[r2SCAN+rVV10] SrBaGe4Sb4 (#10): average Sb-site bond length (3 nearest neighbors) = 2.786 Å
[HSE06] SrZnSb (C2/m): average Sb-site bond length (3 nearest neighbors) = 2.861 Å
[r2SCAN] BaAs2Sb (#12): average Sb-site bond length (3 nearest neighbors) = 2.678 Å